| Formula | Symmetry | System | Method | Result |
|---|---|---|---|---|
| Ge2La2NbTi | P-4m2, No. 115 | using the Y2TiNbGe2 cell parameters | DFT-r2SCAN | density of states within about 0.2 eV of the Fermi level 0.766 states/eV per atom |
| Hf2N | P-3m1, No. 164 | - | DFT-PBEsol | volume 15 Å³ per atom |